Computed values

We ran HSE06 on r2SCAN geometries on an In atom (bonded to 5 O at 2.08 to 2.21 Å) in amorphous In-Ga-Zn-O (In:Ga:Zn = 2:1:3) (no defects, quench #7) (remark: such values missed their lab check, which had only other elements; a learned potential made the glass) and found that its C_Q (e²qQ/h) of ¹¹⁵In is 226 MHz.

When the band of the Si-O stretch of OH bonded to Si (the lower in wavenumber of 2 such; 3 modes per cell) at the reacting site after the step Ge-O-H* + HfCl4 → Ge-O-HfCl3* + HCl (earlier: GeCl4 binds at O-H and loses Cl as HCl, then H2O replaces the grafted group's Cl with OH, releasing HCl (three times)) on hydroxylated α-cristobalite SiO2(101) (single silanols, 4.9 OH/nm²) (in-plane cell area of 1.6 nm²) is calculated with r2SCAN+rVV10 (remark: such values missed their lab check in r2SCAN+rVV10; the product may have lower forms), the ν̃_harm of the band's lowest-wavenumber component is 900 cm-1, the harmonic wave number of the uppermost mode in the band is 950 cm-1, the harmonic vibrational frequency for an electric field normal to the surface is 922 cm-1 and the harmonic vibrational frequency (E ∥ surface) is 908 cm-1.

When the aqueous cleavage of the Si-C bond of Si(OH)3-C6H5 (a cluster model of a low-k film, as made or after a plasma) by F⁻ (extra explicit waters: 3, etchant: 1 M, mechanism: associative) is calculated with ωB97M-V/C-PCM//B3LYP-D4 (remark: this method missed its lab check), the overall free-energy barrier ΔG‡ (25 °C, largest climb from the reactants or any earlier minimum) is 127.8 kJ mol⁻¹ and the lg(k/s⁻¹) per bond from Eyring theory at 25 °C and c(etchant) = 1 mol/L is -9.6.

We ran transition-state theory on r2SCAN+rVV10 on one H2O molecule in borosilicate glass with four B to 15 Si (modelled as Si30B8O72) (at one cell's bottleneck, in a ring of 6 Si, 2 B and 8 O atoms, centred 2.18 Å from the nearest atom of the undisturbed glass, closest contact H to O 1.62 Å) (remark: not checked against measurements; the glass is a bond-switching model; uncertain by an order of magnitude or more; a real film may be far more permeable) and found that its log10 of that cell's dilute-gas permeability in mol/(m s Pa) at 200 °C is -20.7, its log10 of that cell's dilute-gas permeability in mol/(m s Pa) at 400 °C is -19.2 and its log10 of that cell's dilute-gas permeability in mol/(m s Pa) at 900 °C is -17.6.

When the reaction Sc(Me2amd)3* → Sc vacancy + Sc(Me2amd)3(g) (Me2amd = N,N'-dimethylacetamidinate) at a top Sc atom (originally bonded to 6 F) on ScF3(100) surface at a six-coordinate site (surface area of 1.62 nm² per cell) is calculated with HSE06-D3(BJ)//r2SCAN+rVV10 (remark: not checked against measurements; a state may be metastable; includes a rearrangement of the surface; the vacancy's form may be peculiar to r2SCAN+rVV10), the energy to desorb the etch product is 3.84 eV.

When a free-standing 0.62 nm diameter [0001] nanowire of trigonal Al3Pt2 (P-3m1, trigonal) (10-atom Al6Pt4 repeat unit, axial transport at 300 K) is calculated with PBEsol + non-self-consistent spin-orbit coupling on rescaled r2SCAN geometries (remark: not checked against measurements; gapped, so only thermal carriers conduct and the value is very unsure), the ballistic conductance G_b is 0.0832 G₀, the G_ballistic/A is 0.0211 ×10¹⁵ S/m², the ballistic conductance per unit area normalised by its bulk value is 0.0692 and the relative conductivity σ/σ_bulk (constant-τ approximation, same τ for both) is 0.0269.

When the reaction Al(CH3CH(CH2)CH3)3(g) + RuCp2(g) → RuAl(s) + 23/8 CH3C(CH2)CH3(g) + 7/2 CH3CCH(g) is calculated with CCSD(T) with measured sublimation enthalpies and rev-vdW-DF2's formation energy of the solid, the Δ_rH(298 K) is 5.12 eV.

When an H interstitial at the Σ5 (310)/[001] symmetric tilt GB in CoSi2 (fluorite structure) (0.89 nm² per solute atom) is calculated with RPBE (remark: not checked against measurements; the fracture surfaces are metastable; the host has moments that may be an artifact), the change in Griffith work of interfacial separation per solute atom (Rice-Wang, negative if embrittling), solute at the energetically preferred site on either fracture surface is -0.87 eV.

When a recoiling W atom in WS2 (2H polytype, bonded to 6 S, 150-atom cell at 0 K, at r2SCAN+rVV10's lattice, kicked along [0.69 0.31 -1 -0.51], 31° from pointing at a bonded neighbour, on a line that passes 1.2 Å from the S atom 2.1 Å ahead, one trajectory after a recoil of 17.2 eV) is calculated with r2SCAN molecular dynamics, the elapsed time t at peak PE is 231.9 fs, the displacement of the primary knock-on atom from its lattice site at maximum potential energy is 3.07 Å, the shortest S-S interatomic distance in the supercell during the trajectory is 2.34 Å, the closest approach between any sulfur atom and any tungsten atom in the cell is 1.97 Å and the shortest W-W interatomic distance in the supercell during the trajectory is 2.35 Å.

We ran PBE0-D3(BJ)//ωB97X-D3(BJ) on the gas-phase abstraction TaH3Cp2 + NH2 → TaH2Cp2 + NH3 (remark: the same calculation in ωB97M-V missed its lab check on activation energies; strong spin-orbit coupling is left out) and found that its enthalpic barrier at 298 K from infinitely separated reactants along the doublet reaction path is -16.7 kJ mol⁻¹.

When Ga on Sn's site next to Zn on Sn's site in rutile SnO2 (P42/mnm) (charge -2, spin 1/2, about Cs symmetry, nucleus: Sn with 6 O at 2.06 to 2.07 Å, 4.82 Å from the atom with the most spin, mean of 2 alike) is calculated with r2SCAN on HSE06 geometries (remark: the isotropic part lacks core polarization), the isotropic component of the tin-119 hyperfine tensor is 14.1 MHz and the anisotropic part (A∥ − a)/2 of the ¹¹⁹Sn hyperfine interaction is -0.68 MHz.

We ran r2SCAN molecular dynamics on the recoil ejection of H from the surface of initially bare β-Si3N4(10-10), then modified (added HF: 0.8 per nm²) (H atom 1.33 Å below the topmost atom, with 1 H-N bond to the surface, 4.832 eV recoil along the outward surface normal, 1.32 nm² cell, 0 K, single trajectory) and found that its maximum restoring force on the H atom is 5.13 eV/Å, its H height change z − z_0 at the peak restoring force is 0.53 Å, its polar ejection angle θ as the H clears the surface is 61 degrees, its kinetic energy of the outgoing hydrogen atom transverse to the surface normal as it comes free is 0.39 eV, its kinetic energy E_k of the slab as the hydrogen atom comes free of the surface is 0.14 eV and its maximum atomic displacement in the slab as the H atom clears the surface is 0.15 Å.